| formula | symmetry | system | theory | remark | result |
|---|---|---|---|---|---|
| S-substituted polar orthorhombic ZrO2 (Pca2_1) with S on 1.56% of the anion sites | - | no applied stress, Zr32O63S supercell, polarization reversed uniformly by way of the tetragonal phase | r²SCAN+rVV10 | - | volume per cation site at the transition state 34.16 Å³; calculated E_gap (at the transition state) 3.68 eV |
| the gas-phase reaction Mo(MeCp)(CO)(NO) + Si(NH2)(OSiH3)3 → MoH(NHSi(OSiH3)3)(MeCp)(CO)(NO) | - | second reactant: a molecular model of an amino group on oxide; surface modeled: silicon oxynitride | PW6B95-D3(BJ)//ωB97X-D3(BJ) | not checked against measurements | enthalpy of the singlet transition state relative to the separated reactants at 298 K -23.3 kJ/mol |
| hydroxylated α-Al2O3(1-102) with 4.1 terminal and 4.1 bridging OH per nm² | - | etch step *Al + *OH + HI(g) → *Al-I + H2O(g) (HI turning OH into H2O), supercell cross-section 1.22 nm² | r²SCAN+rVV10 | not checked against measurements; a better way to the gas may need less | desorption energy of the gas-phase product 1.53 eV |
| shorted metal-ferroelectric-metal structure of Pca2_1 Hf0.5Zr0.5O2(001) with O-terminated IrO2(100) as top and bottom electrodes | - | 8 cation planes thick, ordered alloy, rutile IrO2 strained to fit the film, abrupt single-domain model, polarization counted from cubic fluorite, with 1/2 O added and 1/2 H added for each outermost cation at its top interface, polarized toward the top interface | PBEsol with a finer k-mesh on r²SCAN+rVV10 geometries | not checked against measurements; the reference film became distorted at an interface; includes any change in the interface's reconstruction | energy change from the stoichiometric interface relative to O2 and H2 at 0 K, uncorrected -2.31 eV per OH added |
| GaN | P63mc, No. 186 | hydrogen on the nitrogen sublattice at a threading edge dislocation with b = 1/3⟨11-20⟩, Burgers vector 1/3⟨11-20⟩, line along [0001], glide plane (1-100), core structure: 8 ring, one defect per 10.4 Å of line | dielectric-dependent r²SCAN hybrid on r²SCAN geometries | the same calculation in r2SCAN missed its lab check in Si; the clean core has a lower form, which was corrected for; the core shifts or is rebuilt, so it depends on the defects' spacing | Eb to the dislocation (Eb > 0 attractive), EF at midgap, q_core = 0, q_bulk = +2 3.28 eV |
| OH/α-cristobalite SiO2(101) with 4.9 Cl nm⁻² | - | coverage 0.61 per nm², reacted: its O on 1 Si, Cl came loose from the slab, and in the surface 1 Si-Cl bond opened | r²SCAN+rVV10 | not checked against measurements; other products may be lower | adsorption energy with surface reaction, referenced to the gas-phase molecule (exothermic negative) -1.31 eV |
| Sc-doped GaAs (F-43m, 6.9×10²⁰ cm⁻³, 3.12% of Ga sites substituted) | - | periodically doped with neutral impurities, r2SCAN cell parameters from before doping, excluding SOC | LAK on r²SCAN geometries | not checked against measurements | ΔEV on doping (host-core aligned) -0.071 eV; band-unfolding weight of the VBM state 96 %; VBM weight on Sc 3.8 %; change in CBM energy due to doping, with the host atom cores as reference 0.033 eV; band-unfolding weight of the CBM state 89 %; Sc share of the CB edge 0.0 % |
| monoclinic HfO2 | - | silicon-on-hafnium substitution next to a missing oxygen atom, O site type: 3 × Hf at mean 2.08 Å, spin polarization 1 μB at q = +1 and 0 μB at q = 0, metastable minimum used for q = +1 | HSE06 + one-dimensional multiphonon theory | one charge is never the lowest (negative U); near or past the s-wave limit, so it only shows fast capture; depends on where the coupling is taken; such values missed their lab check badly, and real capture can be far faster | direct multiphonon-emission cross section for conduction-band electron capture at 300 K, q = +1 1.6e-14 cm²; direct multiphonon-emission cross section for conduction-band electron capture at 150 K, q = +1 1.1e-14 cm²; direct multiphonon-emission cross section for conduction-band electron capture at 450 K, q = +1 2.4e-14 cm²; electron capture coefficient Cn at 300 K by direct multiphonon capture, initial charge state +1 1.5e-07 cm³/s; Eσ for electron capture near 300 K, initial charge state q = +1 0.02 eV |
| amorphous indium zinc oxide with an atomic In:Zn ratio of 2:1 | - | Zn atom (bonded to 5 O at 2.00 to 2.11 Å), defect-free, melt-quenched sample 6 | HSE06 on r²SCAN geometries | such values missed their lab check; a learned potential made the glass | electric quadrupole interaction constant C_Q(⁶⁷Zn) 11.8 MHz |
| Ga_i near the amorphous SiO2/amorphous InGaZnO4 interface, model 2 | - | 0.9 Å into the amorphous InGaZnO4 from interface 2, bonded to 5 O at charge +3, bonded to 3 O + 1 Si at charge +1, Fermi level at the VBM of amorphous InGaZnO4, against α-Ga | r2SCAN | one site in one model; not converged with the cell's size; its depth differs with its charge; not checked against measurements | defect formation energy in charge state +2 -1.59 eV |
| amorphous SiOCN with 11% H (modelled as Si40O40N18C10H14) | - | reaction Si-C + H2S → Si-SH + H-C of one molecule with one Si-C bond, at the bond with the lowest transition state found | r²SCAN+rVV10 | barely checked against measurements; the glass is a bond-switching model; probably about 0.2 eV too low, to judge by coupled cluster on molecules | Ea (from the molecule's lowest state next to the bond) 1.04 eV |
| Si(100)-(2×1) slab fully F-capped at the dimers, one F per dimer atom | - | etch step (*Si)SiF3 + Cl(g) → *Si• + SiClF3(g) (Cl• breaking the last Si-Si back bond; once the site has reacted with 2 F2), 1.18 nm^2 surface supercell | RPBE//r²SCAN+rVV10 | r2SCAN+rVV10 missed its lab check on barriers; a barrierless path may exist; semilocal DFT tends to lower or remove radicals' barriers; without the halogen atom's spin-orbit coupling | transition-state energy relative to the separated reactants 0.16 eV |